{"compound": "In2O3 (Ia-3) with Ti on 3.12% of the In sites (9.5×10²⁰ cm⁻³)", "system": "periodic array of neutral dopants, site beside 6 O, at the undoped r2SCAN lattice, site symmetry 2, no spin-orbit coupling", "method": "TASK on r2SCAN geometries", "remark": "not checked against measurements; another form is close in energy, and other methods may prefer it", "mean energy of the second-lowest Ti d level in the conduction band (above the valence band edge) [eV]": 5.90, "bottom of the second-lowest Ti d level in the conduction band (above the valence band edge) [eV]": 5.47, "top of the second-lowest Ti d level in the conduction band (above the valence band edge) [eV]": 6.34, "filling of the second-lowest Ti d level in the conduction band [%]": 0.0, "share on Ti of the second-lowest Ti d level in the conduction band [%]": 44}